DFT results

We ran transition-state theory on optB88-vdW//r2SCAN+rVV10 on the reaction Ru(chd)(CO)2* + H2 → RuH(CO)2(chd·H)* (and then RuC8H10O2 leaves to the gas) on β-Si3N4(0001) with 6.0 OH and 6.0 NH per nm², carrying the product of Ru(chd)(CO)3 → Ru(chd)(CO)2* + CO (1.50 nm² cell, gas at 10 Pa) (remark: not checked against measurements; a higher saddle may lie on the way; a lower path may exist; an unconfirmed saddle; the adsorbed and transition states count from slightly different forms of the surface; the reference surface relaxed to a lower form; the saddle may be that of another motion; the slab has a lower form; with estimated vibrations) and found that its log10 of the rate constant of the reaction from the adsorbed state in s⁻¹ (250 °C) is 1.4.
When the reaction O-H* + AlHMe2 → O-AlHMe* + CH4 (AlHMe2 = hydridodimethylaluminium) at a full inhibitor layer of (dimethylamino)trimethylsilane (bound by SiMe3(NMe2) + H* → SiC3H9* + C2H7N; 2.8 per nm²), less one molecule per cell, on OH-terminated amorphous SiO<sub>2</sub> (4.1 OH nm⁻²) (A = 1.45 nm², P = 10 Pa) is calculated with transition-state theory on r2SCAN+rVV10 (remark: not checked against measurements; one patch of a glass that a learned potential made; the slab has a lower form; with estimated vibrations), the Arrhenius activation energy of the reaction from the adsorbed state (250 °C) is 0.63 eV, the log10 of the prefactor of the reaction from the adsorbed state in s⁻¹ (250 °C) is 13.2, the log10 of the rate constant of the reaction from the adsorbed state in s⁻¹ (250 °C) is 7.2, the log10 of the reverse rate constant in s⁻¹ (250 °C) is -10.8, the Arrhenius activation energy of desorption of the gaseous product (250 °C) is 0.09 eV and the log10 of the prefactor of desorption of the gaseous product in s⁻¹ (250 °C) is 12.9.
When the reaction [C8H18O3P]* + Mo(CO)6 → [C8H18O3P]Mo(CO)5* + CO at a full inhibitor layer of octylphosphonic acid (bound by OctPO3H2 → OctPO3H2*; 4.5 per nm²), less one molecule per cell, on OH-terminated amorphous Al<sub>2</sub>O<sub>3</sub> (7.2 OH nm⁻²) (A = 1.11 nm², P = 10 Pa) is calculated with transition-state theory on HSE06-D3(BJ)//r2SCAN+rVV10 (remark: not checked against measurements; one patch of a glass that a learned potential made; the reference layer relaxed to a lower form; the slab has a lower form; with estimated vibrations), the log10 of the net rate per site in s⁻¹, ignoring competing reactions (150 °C) is -16.6, the log10 of the net rate per site in s⁻¹, ignoring competing reactions (250 °C) is -13.5 and the log10 of the net rate per site in s⁻¹, ignoring competing reactions (350 °C) is -11.3.
We ran r2SCAN+rVV10 on the reaction [C4H9S]* + MoCl5 → Cl* + [C4H9S]MoCl4 at a full inhibitor layer of butanethiol (bound by BuSH → C4H9S* + ½ H2; 6.1 per nm²), less one molecule per cell, on bare W(110) surface (lateral cell area: 1.48 nm²) (remark: not checked against measurements; the reference layer relaxed to a lower form) and found that its reaction energy (from the separated reactants to the separated products) is 0.14 eV.
When the reaction [C4H7O2]* + Ru(EtCp)2 → EtCp* + [C4H7O2]Ru(EtCp)* (Ru(EtCp)2 = bis(ethylcyclopentadienyl)ruthenium) at a full inhibitor layer of butanoic acid (bound by nPrCOOH → C4H7O2* + ½ H2; 6.1 per nm²) on bare Cu(111) surface (A = 1.48 nm², P = 10 Pa) is calculated with transition-state theory on rev-vdW-DF2//r2SCAN+rVV10 (remark: not checked against measurements; a surface atom is drawn up, over an unknown barrier; from a constrained structure, not a true saddle; with estimated vibrations), the log10 of the rate constant of the reaction from the adsorbed state in s⁻¹ (250 °C) is -56.1.
When the reaction Mo(CO)6 → Mo(CO)5* + CO* at a full inhibitor layer of pivalic acid (bound by tBuCOOH → C5H9O2* + ½ H2; 3.9 per nm²), less one molecule per cell, on bare (100) face of TiN (lateral cell area: 1.78 nm²) is calculated with rev-vdW-DF2//r2SCAN+rVV10 (remark: not checked against measurements), the transition-state energy (relative to the separated reactants) is 2.75 eV and the shift of the transition-state energy by the inhibitor (inhibited less uninhibited surface, each at its best site) is 3.32 eV.
When the reaction C2H5O* + H2 → EtOH + H* at a full inhibitor layer of ethanol (bound by EtOH → C2H5O* + H*; 5.1 per nm²) on clean TiSi<sub>2</sub>(001) with the C54 structure (lateral cell area: 1.57 nm²) is calculated with r2SCAN+rVV10 (remark: this method missed its lab check on layers' densities and losses; the reference surface relaxed to a lower form; the slab has a lower form; the surface rearranged as it relaxed), the activation barrier (from the adsorbed state) is 0.86 eV and the transition-state energy (relative to the separated reactants) is 0.82 eV.
We ran transition-state theory on ωB97M-V//r2SCAN+rVV10 on the reaction MoF6 → MoF5* + F* (with one of the surface's O pulled off it and onto the Mo) on OH-terminated amorphous InGaZnO<sub>4</sub> (6.9 OH nm⁻²) (A = 1.16 nm², P = 10 Pa) (remark: r2SCAN+rVV10 missed its lab check on sticking probabilities; a lower, reacted state exists; an approximate top, which may be no true saddle; includes a rearrangement of the surface; one patch of a glass that a learned potential made; other bonds change too; the product can fall back, so it assumes a further step that takes 1 s; the saddle covers only part of the step; the saddle may be that of another motion; the slab has a lower form; with estimated vibrations) and found that its log10 of the net rate per site in s⁻¹, ignoring competing reactions (150 °C) is 3.6, its log10 of the net rate per site in s⁻¹, ignoring competing reactions (250 °C) is 3.3, its log10 of the net rate per site in s⁻¹, ignoring competing reactions (350 °C) is 3.0 and its log10 of the net rate per site in s⁻¹, ignoring competing reactions (450 °C) is 2.8.